First-principles data

MS2 predicts that Cu$_2$CdSiSeSTe$_2$ in No. 1 (remark: doubtful: it includes the strain energy of another functional's geometry) has an energy of mixing from Cu2CdSiS2Te2 and Cu2CdSiSe2Te2 in the C2 structure of 0.612 meV/atom.